First-principles data

formula & system & functional & density of states N(E) averaged over approximately E$_F$ ± 0.2 eV [states/eV per atom] \\
\hline
ThCr2Si2-type YIr$_2$Si$_2$(100) surface & 12.0 Å film & r2SCAN meta-GGA & 0.471 \\